PBEsol predicts that Ti₂TaCu₃ (P2/m) has an atomic volume of 14 Å3/atom.

rVV10 predicts that ordered PtSe₁.₅Te₀.₅ (P3m1) (external pressure of 1 GPa) has a frequency of the lowest Γ-point optical mode (negative values denote imaginary frequencies) of 37.34 cm⁻¹.

r2SCAN gives TaVCN (Imm2) an electron-phonon coupling parameter of 0.982 and an electron MFP at 300 K of 1.651 nm.

r2SCAN gives Sr₂AgO₄ (I4/mmm) a frequency of the lowest Γ-point optical mode (negative values denote imaginary frequencies) of 92.13 cm⁻¹.